[InCl₂(H₂O)₄]+ (solvent: water), geometry: octahedral, multiplicity: 1 / B3LYP-D4/C-PCM with no outer waters / d(In–Cl): 2.432 Å / d_min(In–OH2): 2.268 Å / longest In–water bond distance: 2.277 Å